Computed values

- monoclinic Ga4AlN2AsP2 in Pm: DFT-HSE06 calculated band gap 0.0 eV
- orthorhombic SrMgAu in Pnma: DFT-HSE06 calculated band gap 0.0 eV
- CaCuAs in P-6m2, (11-20) surface, 8.1 Å film: DFT-r2SCAN (remark: doubtful: the gap is so narrow that the bands may be crossed or inverted) calculated band gap 0.1 eV
- tetragonal V4Al5 in I4/mmm: v2-sregTM calculated band gap 0.0 eV
- triclinic Zn5TeS2Se2 in P1: GW (G0W0@PBEsol) calculated band gap 2.6 eV
- orthorhombic HfTi2SiO8 in Imm2, (100) surface plane, 9.6 Å slab: N12-SX calculated band gap 2.8 eV
- Tl16AlGa in C2/m: SOGGA calculated band gap 0.0 eV
- orthorhombic Au2Ag in Cmcm, (100) surface plane, 10.2 Å slab: r²SCAN+D3(BJ) calculated band gap 0.0 eV
- tetragonal NaAg2Cl3 in I4/mmm, (100) surface plane, 7.8 Å slab: HISS calculated band gap 3.9 eV
- rhombohedral Zr2S3 in R-3, (11-20) surface plane, 9.2 Å slab: DFT (LDA) calculated band gap 0.0 eV
- ScAg8 in I4/mmm: HSEsol calculated band gap 0.0 eV
- monoclinic MgSnPb3Se5 in Cm: DFT-HSE06 calculated band gap 0.8 eV
- monoclinic Ti3MoN2 in C2/m, (100) surface plane, 12.7 Å slab: DFT-HSE06 calculated band gap 0.0 eV
- monoclinic Fr2Na3I5 in C2/m, (010) surface plane, 9.9 Å slab: DFT-PBEsol calculated band gap 2.9 eV
- Cu2ZnSiSSe3 in Cm, (010) surface, 7.7 Å film: DFT-r2SCAN calculated band gap 1.6 eV
- hexagonal LaB8 in P6/mmm: HSE12 calculated band gap 0.0 eV